Simulation summary

formula	space group	case	method	remark	result
reaction Ru(C6H6)(tmm)* → Ru(tmm)* + C6H6* on Ru(0001) precovered with 3.1 tmm per nm²	-	1.59 nm² cell, tmm: trimethylenemethane	harmonic transition-state theory on RPBE//rev-vdW-DF2	no saddle, and the path may rise further; may be too fast, as any rise to the separated fragments isn't counted; the reactant is unbound in this method, so this means little	base-10 logarithm of the forward reaction rate constant in s⁻¹ at 200 °C -53.1; base-10 logarithm of the forward reaction rate constant in s⁻¹ at 300 °C -41.9; base-10 logarithm of the forward reaction rate constant in s⁻¹ at 400 °C -34.0
amorphous Al2O3 surface model (OH coverage = 7.2 nm⁻²)	-	band of the O-H stretch of OH bonded to Al and Hf (one mode per cell) at the reacting site after the step O-H* + HfCl4 → O-HfCl3* + HCl, slab model with a cell area of 1.1 nm²	rev-vdW-DF2	not checked against measurements; one small patch, and a learned potential made the glass; other bonds also changed, which the equation doesn't show; the product may have lower forms	IR intensity per cell from the dynamic dipole normal to the surface 26 km/mol
initially bare Si(100), with buckled dimers (p(2×2)), after adsorbing 6.8 I per nm²	-	1.18 nm² cell	r2SCAN+rVV10	-	mean net atomic charge (Bader) of added I with 1 Si neighbours -0.52 e; d(I-Si), mean for added I bonded to 1 Si 2.455 Å
decomposition of SiH2Cl2* to SiHCl2* + H* over silicon-terminated Mo3Si(110) with preadsorbed bromine (7.4 atoms/nm²)	-	periodic surface cell of 1.35 square nanometres	r2SCAN+rVV10//rev-vdW-DF2	the same calculation in rev-vdW-DF2 missed its lab check on clean surfaces' barriers; the saddle has no imaginary mode on a rigid slab; the layer rearranges into a higher form than its reference, and a lower one may exist; it binds differently on the clean surface	TS energy shift, covered minus clean surface, gas-referenced 2.25 eV
hexagonal La2O3	P-3m1	Co atom occupying a La lattice site, N↑ − N↓ equivalent to 5 μB at q = +3 and 6 μB at q = +2	HISS + one-dimensional multiphonon theory with HSE06 coupling	the same atoms are lower as another defect; may be a broken-symmetry spin state; the spin is unsure; the host also self-traps holes; such values missed their lab check badly, and real capture can be far faster	σ_p(T = 300 K) for direct multiphonon capture of a hole at a defect of charge +2 2.8e-18 cm²
tantalum at the Σ5 [001](310) symmetrical tilt grain boundary in fcc iridium	-	solute concentration per unit boundary area: 1.07 nm⁻²	r²SCAN	this method missed its lab check	min. E_seg, E(most stable segregation site) − E(most stable site in bulk Ir) -0.35 eV
gaseous Cu(nacnac)(C2H4)	-	name: (N,N'-dimethyl-2,4-pentanediiminato)(ethylene)copper	ωB97X-D3(BJ)	-	distance from central Cu to ligand N 1.934 Å; distance from central Cu to ligand C 2.003 Å; C2H4-Cu-N angle 129 degrees; angle between two Cu–N bonds 101 °
O interstitial at the a-SiO2/a-InGaZnO4 interface, structural model 2	-	0.4 Å from interface 2 in a-SiO2, bonded to 2 O for q = +2 and to 1 Si + 2 Zn for q = -2	TASK	one site in one model; the same calculation in HSE06 missed its lab check	U_eff = E(q+1) + E(q−1) − 2E(q) at q = +1 0.26 eV
CH3NC(CH2)N adsorbed on Al/Cu-terminated θ-CuAl2(101)	-	-	r2SCAN+rVV10//rev-vdW-DF2	the same calculation in rev-vdW-DF2 missed its lab check	E_f [CH4(g)/NH3(g)/H2(g) reference] 3.10 eV
the gas-phase dissociation PdF(hfac)⁻ → Pd(hfac) + F⁻	-	hfac: hexafluoroacetylacetonato	ωB97M-V//ωB97X-D3(BJ)	not checked against measurements	dissociation energy at 0 K 3.09 eV
(101)-oriented alpha-cristobalite SiO2 with 4.9 Q3 Si-OH surface sites per nm²	-	band of the Hf-O stretch of OH bonded to Hf (mixed with the bend of OH bonded to Hf; the 2nd highest in wavenumber of 3 such; one mode per cell) at the reacting site before the step Hf-O-H* + ZnEt2 → Hf-O-ZnEt* + C2H6 (earlier: HfCl4 binds at O-H and loses Cl as HCl, then H2O replaces the grafted group's Cl with OH, releasing HCl (three times)), slab model with a cell area of 1.6 nm²	GGA-PBEsol	such values missed their lab check in r2SCAN+rVV10; less sure, as it couples to atoms that were held	wave number (harmonic) 617 cm^-1
bare Al(111)	-	ordered monolayer of the phosphonic acid C12H24F3O3P (R-PO(OH)2 → RPO3H* + ½ H2, R = 12,12,12-trifluorododecyl), 4.84 molecules per nm², 1 per cell	optB88-vdW on rev-vdW-DF2 geometries	not checked against measurements; noisy by about 0.05 eV	work function Φ of the uncoated substrate 4.26 eV
zinc-blende GaP	F-43m	Zr on Ga's site, charge -1, spin 1, about Td symmetry, nucleus: P with 3 Ga at 2.33 to 2.34 Å and 1 Zr at 2.51 Å, 2.51 Å from the atom with the most spin, mean of 4 alike	HSE	the isotropic part lacks core polarization	isotropic ³¹P hyperfine coupling constant -48.0 MHz; ³¹P anisotropic hyperfine coupling constant b (A∥ = a + 2b) -0.86 MHz
aqueous oxidation of the Si-Sb bond of SiH2(OH)-SbH2 (a cluster model of antimony-doped silicon) by peracetic acid with HF	-	3 additional explicit water molecules, 1 M preassociated etchant, single-step oxidation	PBE0-D3(BJ)/SMD//B3LYP-D4	this method missed its lab check	ΔG‡ at 25 °C (maximum rise in G from the reactants or any prior minimum) 67.6 kJ mol⁻¹; log10(k_Eyring/s⁻¹) per bond at 25 °C with 1 mol/L pre-associated etchant 1.0
solid Cr(C10H10)(CO)3 (C10H10 has SMILES CC1=Cc2ccccc2C1)	-	molecular solid, space group P212121, 4 formula units in the primitive cell	rev-vdW-DF2	this method missed its lab check on differences between like compounds; probably too high, as the crystal has no thermal expansion or disorder	sublimation entropy ΔS_sub at 298 K and 1 bar 225 J/(mol K)
single Al adatom on the uncovered anatase TiO2(101) surface	-	-	r2SCAN+rVV10	this method missed its lab check on metal adatoms; the adatom is metastable, as it's lower once it enters or rearranges the surface; it lies within the top layers, so is no ordinary adatom; the program warned about an electronic state	ΔE_ads from the free atom (negative = exothermic) -4.545 eV
(001) superlattice composed of the perovskites CaTiO3 and CaHfO3	-	P21 phase, 1/1 stacking of cation planes, no applied stress	GGA-PBEsol	not checked against measurements	softest optical mode frequency at Γ (40 atoms per cell, LO-TO splitting not included) 78 cm^-1; maximum zone-center optical frequency ω_max for the 40-atom cell excluding LO-TO splitting 810 cm^-1
TaN	P-62m	cleavage on the (0001) plane, ε-phase structure, a cut that shares one atomic plane's atoms between the two sides, with N outermost on one side and Ta and N on the other	r²SCAN	r2SCAN probably overstates the clean faces' magnetism; this cut was chosen for its relaxed work, and a flat one may break fewer bonds	rigid-body separation energy E_sep at a crack opening of 0.15 Å 0.289 J m-2; rigid-body separation energy E_sep at a crack opening of 0.3 Å 0.991 J m-2; rigid-body separation energy E_sep at a crack opening of 0.45 Å 1.896 J m-2; rigid-body separation energy E_sep at a crack opening of 0.53 Å 2.410 J m-2; rigid-body separation energy E_sep at a crack opening of 0.6 Å 2.861 J m-2; rigid-body separation energy E_sep at a crack opening of 0.8 Å 4.053 J m-2
(Ga, Gd) co-doped layered hexagonal AlN with 8.33% Ga and 8.33% Gd on the cation sites, layers held flat	-	stress-free, Al40Ga4Gd4N48 SQS supercell, one configuration	HSE06 on r2SCAN+rVV10 geometries	not checked against measurements; 4f levels left out	valence band offset relative to the wurtzite phase (anion-aligned) 0.84 eV; ΔCBM vs. wurtzite, anion alignment 0.12 eV
cubic In2O3	-	Mo atom occupying an In lattice site adjacent to a Zn atom occupying an In lattice site, +2 charge state, on the indium site with 6 oxygen neighbors between 2.13 and 2.23 Å	r²SCAN	such values missed their lab check	O 1s binding energy shift relative to defect-free bulk in the initial-state approximation (single atom 3.0 Å from the defect centre) 1.54 eV; initial-state ΔE_B(O 1s), defective minus perfect crystal, for a single atom 3.4 Å from the defect centre (lower signed value of 2 site types there) 0.33 eV; O 1s BE(defective) − BE(pristine), initial state only, single atom, higher-valued of 2 kinds of site at 3.4 Å from the defect centre 1.27 eV; O 1s binding energy shift relative to defect-free bulk in the initial-state approximation (single atom 3.9 Å from the defect centre) 0.93 eV
β-Si3N4(0001) with 6.0 NH2 and 6.0 NH per nm²	-	N atom (in C4H12N2Si; bonded to 2 C and Si; accepting an H bond from N; one of 2 alike) of the adsorbed product of the step N-SiH(NMe2)2* + H → N-Si(NMe2)2* + H2 (earlier: SiH(NMe2)3 binds at N-H and loses NMe2 as HNMe2), coverage 0.67 per nm²	PBEsol ΔSCF on r2SCAN+rVV10 geometries	its lab check passed, but had no case like this; the product may have lower forms	N 1s core-level binding energy (CLBE, from the surface's pre-adsorption vacuum level, aligned to one measured peak) 402.81 eV; ΔBE(N 1s) vs. the substrate peak 2.26 eV
4H-SiC	P63mc	Ir atom occupying a Si lattice site, 4H polytype, charge -2, spin 3/2, on the hexagonal site of Si, about C3v symmetry, nucleus: C with 3 Si at 1.82 to 1.83 Å and 1 Ir at 2.06 Å, 2.06 Å from the atom with the most spin, mean of 3 alike	HSE	-	isotropic HFCC for ¹³C -0.62 MHz; anisotropic ¹³C HFC A_aniso (A∥ = A_iso + 2A_aniso) 2.93 MHz; spin-up minus spin-down electron count in the atom's Voronoi cell 0.172 electrons; s contribution to the site's PAW-sphere spin magnetisation 0.002 electrons; p-projected spin magnetization within the atom's PAW sphere 0.063 electrons
C2H2 adsorbed on Ru/Si-terminated CsCl-type RuSi(110) precovered with 14.4 Si per nm²	-	periodic surface cell of 0.97 square nanometres	optB88-vdW//rev-vdW-DF2	the same calculation in rev-vdW-DF2 missed its lab check on clean surfaces; the surface itself rearranges; an adsorbed state may be short-lived	binding energy to the surface (negative if bound) -2.47 eV; change in E_ads with respect to the pristine surface (positive = less strongly bound) -0.70 eV
initially bare GaAs(110), after adsorbing 11.8 Cl per nm²	-	reaction HCl(g) → Cl(surface) + 1/2 H2(g), 1.35 nm² cell	HSE06//r2SCAN+rVV10	r2SCAN+rVV10 missed its lab check on metals; a rebuilt layer, which a real surface needn't reach	integral reaction energy at this coverage, averaged from zero coverage -0.49 eV
monoclinic HfO2	-	Ca atom occupying a Hf lattice site adjacent to a W atom occupying a Hf lattice site, energetically preferred configuration in each charge state	HSE	the supercell may bias an open shell's anisotropy; not checked against measurements	min eig(P_ij), elastic dipole tensor, q = -2, E_F − E_VBM = 0 (positive for expansion) 2.7 eV; second-largest principal value of the elastic dipole tensor P_ij at q = -2 with the Fermi level at the valence band edge (positive sign for expansion) 5.2 eV; highest elastic dipole principal value for the defect with charge -2, Fermi level at the top of the valence band (expansion positive) 14.4 eV
polar orthorhombic (Pca21) HfO2 with Gd on 6.25% of the cation sites and compensating vacancies on 1.56% of the O sites	-	-2% biaxially strained (111) film, disorder represented by a single Hf30Gd2O63 SQS, concerted polarization flip via Pbcm as the oxygens pass between cations from one side of their plane to the other	r2SCAN+rVV10	4f levels left out	average volume per cation in the transition-state structure 32.30 Å³; computed energy band gap (at the transition state) 3.75 eV
atom of hydrogen bound to the aluminum-terminated (100) face of RuAl already covered with 16.7 oxygen atoms per square nanometer	-	periodic surface cell of 1.07 square nanometres	rev-vdW-DF2	the surface itself rearranges; the layer rearranges into a lower form than its reference; the layer has a lower arrangement that the search missed	q_Bader(ads) -0.32 e; adsorption-induced work function shift Δφ -0.25 eV; highest unscaled harmonic adsorbate frequency ω_max 1314 cm^-1
Ti2CN	I41/amd	Ca migration by the vacancy mechanism, an ordered alloy, on Ti's site, paired with a vacancy of Ti	RPBE on r2SCAN geometries	not checked against measurements	solute–vacancy binding energy (positive = attractive) 0.01 eV
interstitial H near the interface of pseudomorphic Ge on Si(001)	-	5.8 Å into the Ge from interface 1, bonded to 2 Ge at charge +1, bonded to 1 Ge at charge -1	HSE	one site in one model	total spin magnetization in charge state +1 0.00 μB; shortest interatomic distance from the H atom to a bonded neighbour, Ge, charge state +1 1.635 Å; IAO partial charge on H (charge state +1) -0.10 e
oxidation of the Si-Si bond of SiH2F-SiH3 (Si cluster model) by H2O2(aq) with F⁻(aq)	-	3 extra explicit H2O, preassociated etchant at 1 mol/L, multistep oxidation	LC-ωPBE-D3(BJ)/SMD//B3LYP-D4	this method missed its lab check	Gibbs free energy barrier at 25 °C (largest rise from the reactants or any preceding minimum, including off-path minima) 75.2 kJ mol⁻¹; log10(k_Eyring/s⁻¹) per bond at 25 °C with 1 mol/L pre-associated etchant -0.4
H/NiSi2(111) (adatom, Si-terminated surface, preadsorbed CO at 7.8 nm⁻²)	-	periodic surface cell of 1.15 square nanometres	rev-vdW-DF2	the layer has a lower arrangement that the search missed; the layer is metastable	shortest interfacial H–Si bond, adsorbate H to surface Si 1.50 Å
w-AlN	-	Ga atom occupying an Al lattice site adjacent to a S atom occupying a N lattice site, charge 0, spin 1/2, about Cs symmetry, nucleus: N with 3 Al at 1.85 to 1.89 Å and 1 Ga at 1.96 Å, 1.96 Å from the atom with the most spin, mean of 2 alike	HSE	-	p-projected spin magnetization within the atom's PAW sphere 0.051 electrons